Simulation summary

Compound; Method; Remark; Barrier height from the separately adsorbed reactants [eV]
CH3C(O)2CHC(CH3)O + O → CH3C(O)2CHC(CH2)O + OH reaction with all species adsorbed on Mo(111); rev-vdW-DF2; this method missed its lab check; 0.57